Calculated properties

compound & space group & measured & method & result \\
\hline
Er2MgTe4 & Fd-3m & - & r2SCAN+rVV10 & density ρ 6.07 g/cm³; energy relative to competing phases 10 meV/atom \\
Pr$_3$Si$_2$ & P4/mbm & density 6.044 g/cm³ (X-ray) & r2SCAN meta-GGA & density ρ 5.85 g/cm³; energy relative to competing phases 1 meV/atom; electronic DOS g(E$_F$) 0.71 per eV per atom \\
Ba$_{15}$CaCu$_8$O$_{24}$ & C2 & - & r2SCAN+U & density ρ 6.17 g/cm³; energy relative to competing phases 14 meV/atom \\
ScSbS$_3$ & R3m & - & optB86b-vdW & density ρ 3.87 g/cm³; energy relative to competing phases 63 meV/atom \\
Cu$_3$AsTe$_4$ & I$\bar{4}$2m & - & r2SCAN+rVV10 & density ρ 6.17 g/cm³; energy relative to competing phases 10 meV/atom; atomization energy per atom 3.21 eV atom⁻¹; electronic DOS g(E$_F$) 0.28 per eV per atom \\
Fe4RhGa2 & R-3m & - & r2SCAN meta-GGA & density ρ 8.74 g/cm³; energy relative to competing phases 51 meV/atom; atomization energy per atom 4.49 eV atom⁻¹; electronic DOS g(E$_F$) 0.46 per eV per atom \\
HfTaB$_2$ & Amm2 & - & r2SCAN+rVV10 & density ρ 13.26 g/cm³; energy relative to competing phases 10 meV/atom; atomization energy per atom 7.76 eV atom⁻¹; electronic DOS g(E$_F$) 0.30 per eV per atom \\
AlTaO4 & C2/m & AlTaO4 (alumotantite, Pbcn): density 7.47 g/cm³ & r2SCAN meta-GGA & density ρ 6.41 g/cm³; energy relative to competing phases 7 meV/atom; atomization energy per atom 7.02 eV atom⁻¹ \\